Simulation summary

Al₅P₂As₃ (R3m) was studied in PBE, where its B0 equals 73 GPa.
AlIn₃Sb₂As₂ (C2) (+0.8% biaxial strain in the (100) plane) was studied in r2SCAN, where its strain energy equals 0.897 meV per atom and its average in-plane stress (tensile positive) equals 0.599 GPa.